Simulation summary

With HSE06 hybrid DFT, we obtain for the Li–Li complex (Li(Al)–Li(Al)) in 2H-AlN (charge -1, spin 1/2, about C1 symmetry, nucleus: Al with 4 N at 1.86 to 1.95 Å, 1.95 Å from the atom with the most spin) (remark: the ground state is unsure; the isotropic part lacks core polarization) a ²⁷Al Fermi contact coupling A_iso of -8.58 MHz and an axial part b of the aluminum-27 hyperfine interaction (A∥ = A_iso + 2b) of 1.73 MHz.
Calculations on a normal Si-Si bond close to the Si(001)/SiO₂ interface in model 3 (1.6 Å into the Si from interface 1, total charge 0, reaction: Si-Si + NH3 → Si-NH2 + H-Si) with RPBE (remark: one path at one site in one model; more than one step, with one saddle converged; not checked against measurements) yield a forward activation energy of 2.75 eV and an energy of the transition state relative to the final state of 1.50 eV.
Calculations on Ru(C₂H₅)Cl(CO)₃* dissociation to Ru(C₂H₄)Cl(CO)₃* + H* on the RuAl(110) surface exposing both Al and Ru with rev-vdW-DF2 yield a C–H distance in the transition state, breaking bond of 1.66 angstrom, a transition-state imaginary-mode wavenumber with immobile slab atoms, sign dropped of 933 1/cm, a transition-state net Bader charge of the adsorbate of -2.56 e and a ZPE correction to Ea,fwd of -0.16 eV.
Calculations on Mn on Ga's site in Ga3AlP4 [P-43m] (an ordered alloy) with r2SCAN with HSE06 band edges (remark: this method missed its lab check on levels) yield a ZPL (e⁻ capture at q = 0) of 1.62 eV, a lattice relaxation energy for electron capture by the 0 charge state of 0.24 eV, a ⟨ħω⟩ (e⁻ capture, initial q = 0) of 34 meV, a lower-bound Huang-Rhys factor for capture of an electron by the defect with charge 0 of 7.0, a classical barrier for nonradiative electron capture in the 0 charge state of 1.98 eV and a 300 K emission peak width (FWHM) for capture of a CBM electron by the 0 charge state of 0.28 eV.